Relaxed structures from a DFT study of Ge on Al's site in Al2SbAs (P-4m2)

They can include metastable forms and reference structures, such as a clean host or a free molecule. Learned potentials proposed many of the starting structures, and made any amorphous part.

A periodic cell (Al23As12GeSb12, charge +1), relaxed in r2SCAN+rVV10:
48
Lattice="-4.1789 -8.3578 -5.9181 4.1789 -8.3578 5.9181 -8.3578 4.1789 5.9181" pbc="T T T"
As -6.249 -6.269 -2.955
As -2.097 -6.272 -2.956
Al -2.116 -12.567 -1.608
Al -6.245 -8.385 -1.598
Al -2.108 -8.392 -1.599
Al -6.242 -4.152 -1.598
Al -2.11 -4.153 -1.593
Sb 0.002 -12.51 0.003
Sb -4.175 -8.357 0.013
Sb -8.345 -4.194 -0.01
Sb -4.177 -4.182 0.023
Ge 0.004 -14.627 1.553
Al -4.176 -10.448 1.597
Al -0.001 -10.42 1.632
Al -8.349 -6.28 1.588
Al -4.185 -6.275 1.61
Al -0.016 -6.27 1.585
Al -8.353 -2.095 1.566
Al -4.195 -2.086 1.602
Al -0.008 -2.115 1.631
As -6.271 -10.445 2.947
As -2.093 -10.437 2.966
As -10.432 -6.293 2.958
As -6.279 -6.277 2.969
As -2.091 -6.269 2.959
As -6.287 -2.089 2.961
As -2.102 -2.099 2.96
Al -6.245 -12.519 4.304
Al -6.243 -8.373 4.311
Al -2.089 -8.347 4.319
Al 2.062 -8.328 4.31
Al -6.268 -4.18 4.311
Al -2.094 -4.187 4.317
Al -6.269 0.001 4.311
Sb -4.171 -8.351 5.925
Sb -0.007 -8.355 5.93
Sb -8.358 -4.182 5.904
Sb -4.18 -4.18 5.912
Sb -0.007 -4.174 5.922
Sb -8.357 0.003 5.906
Sb -4.173 0.005 5.899
Sb -8.357 4.149 5.917
Al -4.172 -6.258 7.51
Al -0.005 -6.261 7.502
Al -4.171 -2.087 7.49
As -6.266 -2.089 8.848
As -2.09 -6.262 8.884
As -6.254 -6.25 8.886

A periodic cell (Al23As12GeSb12, charge -1), relaxed in r2SCAN+rVV10 with forces of up to 0.15 eV/Å left:
48
Lattice="-4.1789 -8.3578 -5.9181 4.1789 -8.3578 5.9181 -8.3578 4.1789 5.9181" pbc="T T T"
Ge -4.177 -6.27 -4.118
As -6.558 -6.282 -2.981
Al -2.073 -12.547 -1.582
Al -6.335 -8.334 -1.642
Al -2.018 -8.313 -1.598
Al -6.35 -4.218 -1.644
Al -2.026 -4.21 -1.601
Sb -4.191 -8.327 -0.081
Sb -4.193 -4.202 -0.088
Sb -0.002 -16.653 0.017
Sb -8.36 -8.359 0.029
Sb -8.366 -4.153 0.023
Al -4.214 -10.425 1.527
Al -4.083 -2.111 1.529
Al -0.033 -10.503 1.605
Al -8.338 -6.253 1.607
Al -4.191 -6.259 1.556
Al 0.005 -6.271 1.594
Al -8.17 -2.069 1.612
Al 0.076 -2.038 1.607
As -2.147 -10.463 2.923
As -6.275 -10.446 2.938
As -2.1 -6.266 2.931
As -2.034 -2.082 2.928
As 2.025 -10.464 2.988
As -6.246 -6.268 2.97
As 2.084 -6.268 2.973
As -10.403 -6.247 3.001
As -10.151 -2.08 2.982
As -6.101 -2.096 2.954
Al -6.288 -12.514 4.327
Al -6.27 -8.38 4.321
Al -2.112 -8.368 4.278
Al 2.09 -8.347 4.331
Al -6.244 -4.173 4.316
Al -2.09 -4.169 4.288
Al -6.257 -0.012 4.318
Sb -8.344 -8.425 5.935
Sb -4.172 -8.357 5.914
Sb -0.03 -8.35 5.889
Sb -4.164 -4.189 5.925
Sb -0.017 -4.198 5.904
Sb -8.324 -4.211 5.951
Sb -8.328 0.024 5.953
Al -4.28 -6.278 7.523
Al -0.204 -6.282 7.509
Al -4.2 -2.099 7.519
As -2.232 -6.272 8.91

A periodic cell (Al23As12GeSb12, atomic moments summing to 0.4 μB), relaxed in r2SCAN+rVV10 with forces of up to 0.13 eV/Å left:
48
Lattice="-4.1789 -8.3578 -5.9181 4.1789 -8.3578 5.9181 -8.3578 4.1789 5.9181" pbc="T T T"
As -2.076 -10.448 -2.942
As -6.387 -6.271 -2.945
Al -2.103 -12.556 -1.602
Al -6.287 -8.364 -1.604
Al -2.082 -8.358 -1.596
Al -6.29 -4.176 -1.606
Al -2.086 -4.179 -1.598
Sb -4.186 -8.346 -0.012
Sb -8.363 -4.174 0.006
Sb -4.188 -4.186 -0.015
Sb 0.002 -4.169 0.004
Ge -0.009 -14.629 1.637
Al -0.023 -10.457 1.613
Al -4.195 -10.442 1.577
Al -8.355 -6.268 1.598
Al -4.189 -6.264 1.595
Al -0.012 -6.271 1.585
Al -8.293 -2.083 1.592
Al -4.152 -2.095 1.584
Al 0.018 -2.082 1.614
As -6.279 -10.447 2.945
As 2.081 -6.268 2.948
As -2.116 -10.447 2.953
As 2.059 -10.447 2.972
As -6.271 -6.269 2.968
As -2.096 -6.269 2.952
As -10.34 -2.091 2.977
As -6.219 -2.091 2.959
As -2.075 -2.092 2.954
Al -6.267 -12.522 4.309
Al -6.259 -8.374 4.311
Al -2.099 -8.356 4.309
Al 2.067 -8.339 4.315
Al -6.263 -4.176 4.314
Al -2.093 -4.181 4.311
Al -6.272 -0.003 4.315
Sb -8.356 -8.361 5.911
Sb -4.179 -8.355 5.92
Sb -0.014 -8.357 5.917
Sb -8.352 -4.193 5.92
Sb -4.179 -4.186 5.919
Sb -0.01 -4.186 5.919
Sb -4.186 0.001 5.923
Al -4.225 -6.269 7.517
Al -0.084 -6.274 7.512
Al -4.191 -2.094 7.504
As -2.151 -6.27 8.891
Sb -4.181 -4.18 11.824

A periodic cell (Al23As12GeSb12, charge -1), relaxed in r2SCAN+rVV10 with forces of up to 0.14 eV/Å left:
48
Lattice="-4.1789 -8.3578 -5.9181 4.1789 -8.3578 5.9181 -8.3578 4.1789 5.9181" pbc="T T T"
As -6.23 -6.272 -3.098
As -2.076 -10.46 -2.93
Al -6.326 -8.259 -1.668
Al -6.347 -4.282 -1.676
Al -2.141 -12.557 -1.562
Al -2.121 -8.363 -1.593
Al -2.114 -4.161 -1.607
Sb -4.235 -4.183 -0.056
Sb -0.057 -12.519 0.041
Sb -8.354 -8.356 0.025
Sb -4.24 -8.353 -0.023
Sb -0.03 -8.358 0.016
Sb -8.377 -4.189 0.014
Sb -0.033 -4.151 0.017
Sb -0.098 0.036 0.074
Al -4.241 -10.437 1.595
Al -0.038 -10.439 1.637
Al -8.351 -6.265 1.609
Al -4.184 -6.252 1.556
Al -0.038 -6.253 1.596
Al -4.126 -2.106 1.562
Al 0.011 -2.071 1.64
Al -8.21 -2.108 1.654
As -6.249 -6.233 2.95
As -6.312 -10.454 3.015
As -2.148 -10.457 2.968
As 2.069 -10.424 2.972
As -2.122 -6.265 2.96
As 2.057 -6.257 2.959
As -10.286 -2.087 3.016
As -6.15 -2.095 3.002
As -2.084 -2.085 2.98
Al -2.135 -8.365 4.317
Al -6.329 -8.297 4.334
Al 2.034 -8.325 4.332
Al -6.271 -4.18 4.347
Al -2.125 -4.173 4.331
Al -6.356 -12.597 4.371
Al -6.274 -0.005 4.358
Sb -4.207 -8.37 5.944
Sb -0.057 -8.348 5.92
Sb -0.061 -4.198 5.95
Sb -4.196 -4.187 5.96
Ge -6.843 -10.432 6.5
Al -4.193 -6.283 7.537
Al -4.19 -2.082 7.537
Al -0.015 -6.284 7.588
As -2.125 -6.303 8.901

A periodic cell (Al47As24GeSb24, charge +1), relaxed in r2SCAN+rVV10:
96
Lattice="0 8.3578 11.8363 8.3578 -12.5367 0 8.3578 12.5367 0" pbc="T T T"
Sb 4.18 -4.184 0.002
Sb 12.537 -4.182 0.003
Sb 4.188 -0.006 0.001
Sb 12.53 -0.006 0.001
Sb 4.187 4.185 0
Sb 8.358 4.185 0.002
Sb 12.528 4.184 0
Ge 8.358 -10.449 1.541
Al 8.358 -6.252 1.638
Al 4.184 -2.097 1.595
Al 8.358 -2.102 1.59
Al 12.532 -2.096 1.597
Al 4.185 2.09 1.574
Al 8.358 2.088 1.59
Al 12.531 2.089 1.575
Al 4.186 6.271 1.599
Al 8.358 6.277 1.597
Al 12.53 6.27 1.599
Al 8.358 10.426 1.635
As 6.26 -6.26 2.965
As 10.455 -6.26 2.965
As 6.27 -2.091 2.955
As 10.444 -2.092 2.956
As 2.067 2.089 2.964
As 6.261 2.088 2.958
As 10.454 2.089 2.959
As 14.648 2.088 2.963
As 6.271 6.266 2.96
As 10.445 6.265 2.96
As 6.261 10.434 2.963
As 10.454 10.434 2.964
Al 6.265 -4.17 4.329
Al 10.447 -4.17 4.33
Al 2.071 -0.03 4.329
Al 6.267 -0.003 4.314
Al 10.447 -0.003 4.315
Al 14.644 -0.03 4.33
Al 2.074 4.205 4.335
Al 6.271 4.178 4.321
Al 10.445 4.178 4.322
Al 14.641 4.204 4.333
Al 6.269 8.345 4.331
Al 10.443 8.344 4.332
Sb 8.356 -4.178 5.917
Sb 4.176 0.011 5.905
Sb 8.357 0 5.906
Sb 12.539 0.012 5.905
Sb 4.18 4.168 5.914
Sb 8.358 4.174 5.918
Sb 12.538 4.17 5.914
Sb 4.179 8.353 5.919
Sb 8.357 8.354 5.923
Sb 12.535 8.353 5.918
Sb 8.358 12.533 5.931
Sb 8.358 16.718 5.933
Al 8.358 -6.258 7.519
Al 8.358 -2.085 7.5
Al 4.177 2.086 7.52
Al 8.358 2.082 7.507
Al 12.54 2.087 7.52
Al 4.173 6.265 7.514
Al 8.359 6.263 7.513
Al 12.543 6.266 7.514
Al 8.358 10.439 7.521
Al 4.195 10.451 7.5
Al 12.521 10.45 7.5
Al 8.359 14.625 7.522
As 6.264 -2.086 8.859
As 10.451 -2.087 8.859
As 6.275 2.082 8.881
As 10.44 2.082 8.88
As 2.082 6.273 8.886
As 6.266 6.258 8.873
As 10.45 6.259 8.874
As 14.633 6.273 8.887
As 6.269 10.445 8.879
As 10.446 10.445 8.879
As 6.27 14.627 8.881
As 10.446 14.628 8.881
Al 6.238 -0.015 10.229
Al 10.476 -0.015 10.228
Al 2.094 4.18 10.245
Al 6.264 4.174 10.241
Al 10.452 4.174 10.241
Al 14.622 4.179 10.245
Al 2.12 8.376 10.227
Al 6.273 8.351 10.233
Al 10.444 8.351 10.233
Al 14.595 8.376 10.227
Al 6.275 12.535 10.238
Al 10.44 12.535 10.238
Sb 8.358 0.033 11.829
Sb 8.359 4.158 11.829
Sb 8.358 8.35 11.833
Sb 8.358 16.729 11.83
Sb 8.358 20.858 11.827

A periodic cell (Al47As24GeSb24, charge -1), relaxed in r2SCAN+rVV10:
96
Lattice="0 8.3578 11.8363 8.3578 -12.5367 0 8.3578 12.5367 0" pbc="T T T"
Sb 8.365 -4.201 0.006
Al 8.366 -6.321 1.576
Al 4.194 -2.076 1.581
Al 8.37 -2.091 1.586
Al 12.543 -2.078 1.579
Al 4.31 2.093 1.593
Al 8.366 2.097 1.584
Al 12.423 2.09 1.592
Al 4.188 6.262 1.575
Al 8.364 6.275 1.575
Al 12.54 6.263 1.576
Al 8.366 10.496 1.583
Ge 8.363 -10.45 1.774
As 6.27 -6.279 2.942
As 10.46 -6.276 2.945
As 6.276 6.272 2.945
As 10.45 6.275 2.944
As 10.462 10.468 2.946
As 6.28 -2.091 2.953
As 10.457 -2.088 2.954
As 2.37 2.097 3.01
As 6.345 2.091 2.966
As 10.387 2.091 2.963
As 14.359 2.095 3.013
As 6.269 10.464 2.951
Al 6.272 -4.19 4.308
Al 10.456 -4.187 4.31
Al 2.161 0.029 4.311
Al 6.285 0 4.322
Al 10.449 0.002 4.322
Al 14.576 0.027 4.311
Al 2.157 4.165 4.307
Al 6.287 4.183 4.316
Al 10.445 4.184 4.312
Al 14.575 4.164 4.309
Al 6.275 8.367 4.305
Al 10.46 8.372 4.303
Sb 8.367 -8.366 5.848
Sb 8.369 12.56 5.849
Sb 8.363 -4.181 5.905
Sb 4.21 -0.01 5.941
Sb 8.368 -0.008 5.926
Sb 12.524 -0.017 5.941
Sb 4.212 4.2 5.929
Sb 8.369 4.185 5.92
Sb 12.517 4.196 5.929
Sb 4.189 8.356 5.909
Sb 8.369 8.366 5.899
Sb 12.543 8.354 5.912
Al 8.367 -6.29 7.481
Al 8.365 -2.099 7.516
Al 4.198 2.101 7.509
Al 8.368 2.09 7.518
Al 12.536 2.098 7.505
Al 4.204 6.274 7.522
Al 8.364 6.279 7.506
Al 12.528 6.27 7.52
Al 4.174 10.436 7.524
Al 12.557 10.439 7.521
Al 8.368 10.477 7.472
Al 8.365 14.635 7.471
As 6.281 14.639 8.849
As 10.449 14.637 8.849
As 6.28 -2.105 8.879
As 10.448 -2.103 8.881
As 6.277 2.088 8.884
As 10.458 2.09 8.883
As 2.097 6.266 8.862
As 6.288 6.28 8.882
As 10.441 6.276 8.878
As 14.634 6.269 8.857
As 6.287 10.455 8.857
As 10.446 10.454 8.859
Al 6.278 -0.016 10.243
Al 10.446 -0.014 10.243
Al 2.093 4.182 10.225
Al 6.279 4.181 10.238
Al 10.451 4.181 10.238
Al 14.639 4.186 10.222
Al 2.083 8.354 10.242
Al 6.285 8.368 10.232
Al 10.445 8.364 10.229
Al 14.644 8.351 10.243
Al 6.282 12.553 10.211
Al 10.451 12.552 10.214
Sb 8.365 -4.132 11.825
Sb 8.361 -0.063 11.821
Sb 4.183 4.184 11.827
Sb 12.552 4.182 11.824
Sb 4.192 8.37 11.819
Sb 8.367 8.364 11.831
Sb 12.533 8.368 11.819
Sb 4.202 12.528 11.813
Sb 8.367 12.54 11.814
Sb 12.53 12.527 11.82
Sb 8.366 16.743 11.834

A periodic cell (Al47As24GeSb24, atomic moments summing to 0.5 μB), relaxed in r2SCAN+rVV10:
96
Lattice="0 8.3578 11.8363 8.3578 -12.5367 0 8.3578 12.5367 0" pbc="T T T"
Sb 8.36 -4.195 0.011
Sb 8.36 0 0.005
Sb 12.532 -0.007 0.001
Sb 4.186 4.179 -0.001
Sb 8.357 4.183 0
Sb 12.53 4.177 0.001
Sb 8.356 8.373 0.007
Ge 8.358 -10.443 1.641
Al 8.356 -6.282 1.616
Al 4.185 -2.089 1.594
Al 8.359 -2.094 1.599
Al 12.535 -2.092 1.6
Al 4.246 2.09 1.595
Al 8.358 2.092 1.598
Al 12.472 2.085 1.594
Al 4.184 6.269 1.596
Al 8.36 6.274 1.598
Al 12.533 6.269 1.593
Al 8.364 10.457 1.62
As 6.26 -6.27 2.964
As 10.453 -6.272 2.961
As 6.269 -2.092 2.963
As 10.447 -2.091 2.963
As 2.215 2.089 2.987
As 6.301 2.088 2.975
As 10.416 2.089 2.973
As 14.502 2.09 2.988
As 6.271 6.272 2.961
As 10.448 6.272 2.962
As 6.266 10.452 2.964
As 10.46 10.455 2.967
Al 6.271 -4.179 4.327
Al 10.448 -4.181 4.324
Al 2.107 0.002 4.333
Al 6.278 -0.004 4.328
Al 10.444 -0.003 4.326
Al 14.609 0 4.33
Al 2.106 4.18 4.325
Al 6.277 4.182 4.325
Al 10.44 4.182 4.325
Al 14.611 4.181 4.327
Al 6.271 8.36 4.325
Al 10.446 8.36 4.326
Sb 8.359 -8.355 5.907
Sb 8.361 -4.184 5.923
Sb 4.192 -0.001 5.927
Sb 8.362 0.002 5.929
Sb 12.529 -0.001 5.929
Sb 4.189 4.183 5.923
Sb 8.359 4.178 5.928
Sb 12.528 4.179 5.925
Sb 4.181 8.355 5.917
Sb 8.358 8.356 5.922
Sb 12.537 8.353 5.916
Sb 8.357 12.543 5.909
Al 8.358 -6.273 7.517
Al 8.358 -2.092 7.514
Al 4.18 2.092 7.518
Al 8.359 2.089 7.526
Al 12.539 2.09 7.521
Al 4.189 6.27 7.521
Al 8.359 6.269 7.523
Al 12.529 6.268 7.52
Al 4.185 10.443 7.515
Al 12.533 10.442 7.513
Al 8.36 10.452 7.508
Al 8.362 14.632 7.509
As 6.266 -2.093 8.87
As 10.45 -2.096 8.869
As 6.266 2.085 8.887
As 10.451 2.087 8.886
As 2.093 6.269 8.878
As 6.273 6.269 8.888
As 10.444 6.27 8.887
As 14.622 6.272 8.88
As 6.275 10.45 8.876
As 10.445 10.45 8.877
As 6.275 14.63 8.875
As 10.447 14.631 8.878
Al 6.257 -0.015 10.239
Al 10.463 -0.015 10.233
Al 2.086 4.183 10.243
Al 6.273 4.176 10.246
Al 10.446 4.178 10.246
Al 14.629 4.182 10.239
Al 2.1 8.364 10.236
Al 6.276 8.361 10.241
Al 10.442 8.361 10.242
Al 14.616 8.367 10.238
Al 6.273 12.541 10.236
Al 10.443 12.541 10.238
Sb 8.363 0.003 11.821
Sb 4.179 4.18 11.833
Sb 12.541 4.18 11.835
Sb 0.003 8.352 11.829
Sb 4.184 8.359 11.835

A periodic cell (Al23As12GeSb12, charge +1), relaxed in HSE06:
48
Lattice="-4.1789 -8.3578 -5.9181 4.1789 -8.3578 5.9181 -8.3578 4.1789 5.9181" pbc="T T T"
As -6.248 -6.268 -2.957
As -2.103 -6.272 -2.962
Al -2.115 -12.563 -1.604
Al -6.246 -8.387 -1.594
Al -2.11 -8.389 -1.594
Al -6.24 -4.152 -1.592
Al -2.111 -4.153 -1.589
Sb -4.183 -12.529 0.001
Sb 0.002 -12.52 0.005
Sb -4.177 -8.359 0.013
Sb -8.345 -4.199 -0.01
Sb -4.178 -4.18 0.021
Ge 0 -14.627 1.557
Al -4.176 -10.447 1.595
Al -0.002 -10.421 1.623
Al -8.353 -6.283 1.586
Al -4.183 -6.273 1.605
Al -0.012 -6.269 1.58
Al -8.35 -2.095 1.559
Al -4.191 -2.087 1.599
Al -0.008 -2.115 1.621
As -6.272 -10.445 2.95
As -2.09 -10.436 2.966
As -10.438 -6.289 2.961
As -6.278 -6.276 2.966
As -2.088 -6.27 2.957
As -6.285 -2.092 2.961
As -2.097 -2.102 2.962
Al -6.241 -12.519 4.308
Al -6.242 -8.371 4.313
Al -2.09 -8.347 4.325
Al 2.063 -8.331 4.316
Al -6.268 -4.182 4.318
Al -2.095 -4.19 4.323
Al -6.268 -0.001 4.315
Sb -0.005 -8.36 5.927
Sb -4.176 -8.348 5.925
Sb -8.362 -4.182 5.902
Sb -4.182 -4.178 5.913
Sb -8.361 0.002 5.902
Sb -4.171 0.006 5.896
Sb -8.353 4.162 5.919
Al -4.172 -6.256 7.508
Al -0.007 -6.261 7.491
Al -4.175 -2.085 7.487
As -6.257 -6.252 8.886
As -2.086 -6.262 8.887
As -6.265 -2.089 8.856

A periodic cell (Al23As12GeSb12, charge -1), relaxed in HSE06:
48
Lattice="-4.1789 -8.3578 -5.9181 4.1789 -8.3578 5.9181 -8.3578 4.1789 5.9181" pbc="T T T"
Ge -4.177 -6.271 -4.114
As -6.575 -6.28 -2.975
Al -2.077 -12.546 -1.579
Al -6.337 -8.332 -1.635
Al -2.01 -8.315 -1.598
Al -6.349 -4.219 -1.64
Al -2.018 -4.209 -1.598
Sb -4.186 -8.332 -0.08
Sb -4.187 -4.199 -0.087
Sb -0.001 -16.659 0.012
Sb 0.006 -12.596 0.012
Sb -8.363 -8.359 0.03
Sb -8.363 -4.153 0.022
Al -4.21 -10.43 1.527
Al -4.19 -6.261 1.545
Al -4.091 -2.108 1.529
Al -0.028 -10.497 1.598
Al -8.34 -6.252 1.601
Al 0.006 -6.269 1.591
Al -8.169 -2.072 1.61
Al 0.068 -2.043 1.6
As -2.142 -10.462 2.925
As -6.272 -10.446 2.941
As -2.103 -6.267 2.928
As -2.04 -2.082 2.93
As 2.029 -10.462 2.986
As -6.246 -6.268 2.964
As 2.087 -6.269 2.972
As -10.408 -6.249 2.994
As -10.133 -2.08 2.993
As -6.105 -2.093 2.959
Al -6.286 -12.517 4.334
Al -6.272 -8.377 4.327
Al -2.109 -8.366 4.283
Al 2.088 -8.347 4.338
Al -6.242 -4.174 4.319
Al -2.093 -4.171 4.29
Al -6.257 -0.007 4.322
Sb -4.17 -8.362 5.912
Sb -0.032 -8.353 5.89
Sb -8.321 -4.205 5.95
Sb -4.167 -4.19 5.926
Sb -0.024 -4.196 5.9
Sb -8.325 0.021 5.953
Al -4.278 -6.283 7.517
Al -0.209 -6.281 7.505
Al -4.196 -2.098 7.515
As -2.234 -6.27 8.905

A periodic cell (Al23As12GeSb12, net moment 1 μB), relaxed in HSE06:
48
Lattice="-4.1789 -8.3578 -5.9181 4.1789 -8.3578 5.9181 -8.3578 4.1789 5.9181" pbc="T T T"
As -6.394 -6.271 -2.949
Al -2.099 -12.555 -1.601
Al -6.292 -8.361 -1.603
Al -2.06 -8.358 -1.595
Al -6.294 -4.18 -1.605
Al -2.064 -4.179 -1.595
Sb -4.177 -8.338 -0.03
Sb -8.364 -4.167 0.009
Sb -4.178 -4.195 -0.029
Ge 0.001 -14.63 1.636
Al -0.013 -10.46 1.609
Al -4.189 -10.437 1.559
Al -8.346 -6.264 1.593
Al -4.184 -6.266 1.584
Al -0.007 -6.271 1.581
Al -8.281 -2.08 1.597
Al -4.146 -2.098 1.567
Al 0.027 -2.08 1.609
As -2.114 -10.453 2.945
As -6.266 -10.445 2.942
As -2.092 -6.267 2.949
As -2.072 -2.087 2.947
As 2.068 -10.447 2.971
As -10.424 -6.27 2.972
As -6.263 -6.273 2.967
As -10.317 -2.089 2.984
As -6.203 -2.092 2.958
Al -6.265 -12.52 4.313
Al -6.255 -8.375 4.318
Al -2.094 -8.359 4.305
Al 2.075 -8.34 4.316
Al -6.257 -4.179 4.316
Al -2.089 -4.176 4.308
Al -6.265 -0.002 4.317
Sb -8.357 -8.36 5.911
Sb -4.17 -8.358 5.918
Sb -0.01 -8.353 5.911
Sb -8.34 -4.197 5.926
Sb -4.174 -4.185 5.916
Sb -0.007 -4.189 5.914
Sb -8.343 0.012 5.928
Sb -4.185 -0.004 5.93
Al -4.22 -6.27 7.512
Al -0.084 -6.273 7.509
Al -4.184 -2.098 7.506
As -2.15 -6.267 8.889
As -6.274 -2.09 8.864
Sb -4.18 -4.182 11.827

A periodic cell (Al23As12GeSb12, charge +1), relaxed in DD-RSH-CAM:
48
Lattice="-4.1789 -8.3578 -5.9181 4.1789 -8.3578 5.9181 -8.3578 4.1789 5.9181" pbc="T T T"
As -6.249 -6.269 -2.954
As -2.098 -6.272 -2.956
Al -2.115 -12.567 -1.6
Al -6.246 -8.385 -1.59
Al -2.107 -8.392 -1.591
Al -6.241 -4.153 -1.59
Al -2.109 -4.153 -1.585
Sb 0.002 -12.51 0.002
Sb -4.175 -8.358 0.011
Sb -8.345 -4.195 -0.01
Sb -4.177 -4.182 0.022
Ge 0.003 -14.627 1.545
Al -4.175 -10.448 1.589
Al -0.002 -10.42 1.624
Al -8.35 -6.28 1.581
Al -4.185 -6.275 1.601
Al -0.017 -6.269 1.576
Al -8.354 -2.095 1.558
Al -4.194 -2.086 1.593
Al -0.009 -2.116 1.623
As -6.27 -10.446 2.947
As -2.093 -10.436 2.968
As -10.433 -6.293 2.96
As -6.277 -6.276 2.969
As -2.091 -6.269 2.959
As -6.286 -2.089 2.961
As -2.102 -2.099 2.962
Al -6.244 -12.519 4.312
Al -6.243 -8.373 4.318
Al -2.089 -8.347 4.328
Al 2.063 -8.328 4.319
Al -6.267 -4.18 4.32
Al -2.094 -4.187 4.325
Al -6.269 0.001 4.317
Sb -4.174 -8.351 5.924
Sb -0.007 -8.355 5.928
Sb -8.357 -4.182 5.903
Sb -4.181 -4.181 5.913
Sb -0.007 -4.174 5.921
Sb -8.357 0.003 5.905
Sb -4.175 0.005 5.899
Sb -8.356 4.149 5.917
Al -4.172 -6.259 7.503
Al -0.005 -6.261 7.492
Al -4.172 -2.087 7.483
As -6.267 -2.089 8.849
As -2.088 -6.261 8.885
As -6.254 -6.249 8.888

A periodic cell (Al23As12GeSb12, charge -1), relaxed in DD-RSH-CAM:
48
Lattice="-4.1789 -8.3578 -5.9181 4.1789 -8.3578 5.9181 -8.3578 4.1789 5.9181" pbc="T T T"
Ge -4.177 -6.271 -4.112
As -6.57 -6.281 -2.98
Al -2.076 -12.548 -1.578
Al -6.335 -8.333 -1.637
Al -2.013 -8.316 -1.599
Al -6.347 -4.218 -1.642
Al -2.022 -4.209 -1.6
Sb -4.187 -8.331 -0.08
Sb -4.188 -4.2 -0.087
Sb -0.001 -16.656 0.017
Sb 0.008 -12.598 0.017
Sb -8.362 -8.357 0.028
Sb -8.362 -4.154 0.02
Al -4.212 -10.429 1.526
Al -4.191 -6.26 1.548
Al -4.09 -2.109 1.53
Al -0.03 -10.496 1.601
Al -8.339 -6.252 1.602
Al 0.006 -6.269 1.592
Al -8.169 -2.072 1.608
Al 0.07 -2.044 1.603
As -2.144 -10.461 2.924
As -6.274 -10.446 2.94
As -2.103 -6.266 2.928
As -2.039 -2.082 2.929
As 2.028 -10.461 2.988
As -10.405 -6.25 2.996
As -6.247 -6.268 2.967
As 2.087 -6.269 2.971
As -10.139 -2.081 2.988
As -6.105 -2.094 2.957
Al -6.285 -12.515 4.333
Al -6.271 -8.378 4.327
Al -2.11 -8.365 4.282
Al 2.088 -8.345 4.338
Al -6.241 -4.173 4.318
Al -2.094 -4.171 4.289
Al -6.257 -0.008 4.321
Sb -4.17 -8.361 5.913
Sb -0.032 -8.352 5.891
Sb -8.322 -4.205 5.948
Sb -4.166 -4.191 5.927
Sb -0.024 -4.197 5.901
Sb -8.326 0.021 5.951
Al -4.279 -6.282 7.52
Al -0.21 -6.281 7.505
Al -4.196 -2.098 7.514
As -2.234 -6.27 8.908

A periodic cell (Al23As12GeSb12, net moment 1 μB), relaxed in DD-RSH-CAM:
48
Lattice="-4.1789 -8.3578 -5.9181 4.1789 -8.3578 5.9181 -8.3578 4.1789 5.9181" pbc="T T T"
As -6.391 -6.271 -2.952
Al -2.099 -12.556 -1.601
Al -6.29 -8.361 -1.605
Al -2.061 -8.358 -1.596
Al -6.292 -4.18 -1.607
Al -2.066 -4.179 -1.597
Sb -4.178 -8.337 -0.03
Sb -8.363 -4.168 0.008
Sb -4.178 -4.195 -0.029
Ge 0.001 -14.63 1.637
Al -0.014 -10.459 1.611
Al -4.19 -10.437 1.559
Al -8.346 -6.264 1.594
Al -4.184 -6.266 1.586
Al -0.008 -6.271 1.581
Al -8.28 -2.08 1.597
Al -4.145 -2.098 1.568
Al 0.028 -2.082 1.612
As -2.115 -10.452 2.945
As -6.267 -10.445 2.941
As -2.092 -6.268 2.949
As -2.071 -2.088 2.946
As 2.067 -10.446 2.973
As -10.422 -6.27 2.974
As -6.263 -6.274 2.969
As -10.32 -2.09 2.981
As -6.203 -2.092 2.957
Al -6.265 -12.519 4.312
Al -6.254 -8.376 4.317
Al -2.094 -8.359 4.304
Al 2.075 -8.338 4.316
Al -6.256 -4.178 4.315
Al -2.089 -4.177 4.307
Al -6.265 -0.003 4.316
Sb -8.357 -8.36 5.913
Sb -4.17 -8.357 5.919
Sb -0.01 -8.353 5.912
Sb -8.341 -4.197 5.925
Sb -4.173 -4.186 5.917
Sb -0.007 -4.189 5.915
Sb -8.344 0.012 5.927
Sb -4.184 -0.002 5.928
Al -4.22 -6.27 7.514
Al -0.085 -6.273 7.51
Al -4.185 -2.098 7.505
As -2.15 -6.267 8.89
As -6.274 -2.089 8.863
Sb -4.179 -4.182 11.829
